Computed values

Task: estimate the HSE06 on r2SCAN geometries result for an In atom (neighbours O at 2.09, 2.18, 2.20, 2.22 and 2.33 Å; H at 1.81 Å; nearest metal Zn at 2.89 Å; 1.81 Å from the defect) at an O vacancy holding one H (charge +1; as H on metal; the missing O was bonded to 2 In and 1 Ga; nearest metals In at 2.0 Å, Ga at 2.0 Å, In at 2.1 Å, Ga at 3.2 Å and Zn at 3.6 Å) in amorphous InGaZnO_x (In/Ga/Zn molar ratio 2/1/2) (remark: such values missed their lab check, which had only other elements; a learned potential made the glass; includes a lasting rearrangement of the glass).
Answer: quadrupole coupling C_Q of ¹¹⁵In 251 MHz and field-gradient asymmetry η 0.32

Q: What does LAK on r2SCAN geometries give for an In atom (with a share of the trapped electrons; neighbours O at 2.10, 2.10 and 2.19 Å; nearest metal In at 3.02 Å; 1.81 Å from the defect) at an O vacancy (charge 0; the missing O was bonded to 2 In and 2 Zn; nearest metals In at 1.8 Å, In at 1.9 Å, Zn at 2.0 Å, Zn at 2.6 Å and Ga at 3.7 Å) in amorphous In-Ga-Zn oxide (In:Ga:Zn = 5:1:6) (remark: such values missed their lab check, which had only other elements; a learned potential made the glass)?
A: The quadrupole coupling C_Q of ¹¹⁵In is -297 MHz and the field-gradient asymmetry η is 0.41.

Task: estimate the LAK on r2SCAN geometries result for an In atom (bonded to 6 O; 2.93 Å from the defect) at interstitial H (charge +1; as a hydroxyl; nearest metals Ga at 2.3 Å, In at 2.7 Å, In at 2.7 Å, In at 2.9 Å and In at 2.9 Å) in amorphous InGaZnO_x (In/Ga/Zn molar ratio 3/1/2) (remark: such values missed their lab check, which had only other elements; a learned potential made the glass; includes a lasting rearrangement of the glass).
Answer: quadrupole coupling C_Q of ¹¹⁵In -201 MHz

Q: What does r²SCAN give for an In atom (bonded to 5 O; to 6 O without the defect; 2.60 Å from the defect) at an O vacancy with one H 3.4 Å away (charge -1; as H on metal; the missing O was bonded to 3 In and 1 Zn; the metals nearest to the vacant site are Ga at 1.6 Å, In at 1.7 Å, In at 2.4 Å, Zn at 3.0 Å and In at 3.6 Å) in amorphous InGaZnO_x (In/Ga/Zn molar ratio 2/1/1) (remark: such values missed their lab check, which had only other elements; a learned potential made the glass; metals trap two of the electrons, and in HSE06 such forms are almost never as stable as charge +1; the sign means little, as η is near 1)?
A: The quadrupole coupling C_Q of ¹¹⁵In is -188 MHz and the field-gradient asymmetry η is 0.97.

Task: estimate the LAK on r2SCAN geometries result for an In atom (bonded to 5 O; 2.75 Å from the defect) at interstitial H (charge -1; as a hydroxyl; nearest metals Ga at 2.6 Å, In at 2.7 Å, In at 2.7 Å, In at 2.8 Å and Ga at 3.0 Å) in amorphous In-Ga oxide (In:Ga = 2:1) (remark: such values missed their lab check, which had only other elements; a learned potential made the glass; it may ionize in a larger cell; metals trap two of the electrons, and in HSE06 such forms are almost never as stable as charge +1; the sign means little, as η is near 1).
Answer: quadrupole coupling C_Q of ¹¹⁵In 105 MHz

Q: What does LAK on r2SCAN geometries give for an In atom (with a share of the trapped electrons; neighbours O at 2.12, 2.18, 2.21 and 2.23 Å; nearest metal Ga at 2.61 Å; 1.56 Å from the defect) at an O vacancy with one H 4.2 Å away (charge -1; as H on metal; the missing O was bonded to 2 In and 2 Ga; the metals nearest to the vacant site are In at 1.6 Å, Zn at 1.8 Å, Ga at 1.9 Å, Ga at 3.1 Å and Ga at 3.6 Å) in amorphous InGaZnO_x (In/Ga/Zn molar ratio 2/3/1) (remark: such values missed their lab check, which had only other elements; a learned potential made the glass; it may ionize in a larger cell; metals trap two of the electrons, and in HSE06 such forms are almost never as stable as charge +1)?
A: The quadrupole coupling C_Q of ¹¹⁵In is -207 MHz and the field-gradient asymmetry η is 0.79.

Q: What does HSE06 on r2SCAN geometries give for an In atom (with a share of the trapped electrons; neighbours O at 2.17, 2.18, 2.18 and 2.24 Å; nearest metal Ga at 3.09 Å; 1.96 Å from the defect) at an O vacancy (charge 0; the missing O was bonded to 3 In and 1 Ga; nearest metals Ga at 1.5 Å, In at 2.0 Å, In at 2.4 Å, In at 2.5 Å and Ga at 3.5 Å) in amorphous In-Ga mixed oxide with a molar In-to-Ga ratio of 1:1 (remark: such values missed their lab check, which had only other elements; a learned potential made the glass)?
A: The quadrupole coupling C_Q of ¹¹⁵In is 334 MHz and the field-gradient asymmetry η is 0.11.

Q: What does HSE06 on r2SCAN geometries give for an In atom (bonded to 6 O; 2.63 Å from the defect) at an O vacancy holding two H (charge +2; as one H on metal and a hydroxyl; the missing O was bonded to 1 In and 2 Ga; nearest metals Ga at 1.9 Å, Ga at 2.2 Å, In at 2.8 Å, In at 3.4 Å and In at 3.5 Å) in amorphous InGaZnO_x (In/Ga/Zn molar ratio 3/1/1) (remark: such values missed their lab check, which had only other elements; a learned potential made the glass)?
A: The quadrupole coupling C_Q of ¹¹⁵In is -248 MHz.